Computed values

At the DD-RSH-CAM level, Ba substituting for Ta in ferroelectric LiTaO3 (R3c) (1 in 8) (remark: doubtful) shows a computed largest spacing between adjacent energy levels near the Fermi level of 4.021 eV. Experimentally, undoped LiTaO3 (R3c) has a band gap of 4.7 eV.

At the DD-PBE0 level, a Nb-for-Si substitution (Nb(Si)) in beta-Y2Si2O7 (site fraction 1/6) shows a computed largest spacing between adjacent energy levels near the Fermi level of 4.076 eV, a computed energy gap between occupied and unoccupied states of 3.640 eV, a net μ_spin per cell of 1 μ_B and a maximum spin magnetic moment on a single atom of 0.486 μ_B.